Computed values

| Compound | Case | Functional | Remark | Change in adsorption energy relative to the clean surface (positive = weaker binding) [eV] |
|---|---|---|---|---|
| adsorbed CHOH on Mo(110) with preadsorbed Cl at 5.3 atoms/nm² | 1.12 nm² cell | rev-vdW-DF2 | this method missed its lab check on clean surfaces; an adsorbed state may be short-lived | 0.44 |
| H2 coadsorbed with acac on Ru(0001) (acac preadsorbed at 1.9 nm⁻²) | 1.59 nm² cell, acac: acetylacetonate | rev-vdW-DF2 | this method missed its lab check on clean surfaces; an adsorbed state may be short-lived; it may split as it lands; the clean surface's cell may differ in width | 0.08 |